{"compound": "RbBeAs", "space_group": "P6_3/mmc", "method": "r2SCAN+rVV10", "bulk modulus [GPa]": 43}
{"compound": "Co13Ni3", "space_group": "Amm2", "method": "r²SCAN", "bulk modulus [GPa]": 225}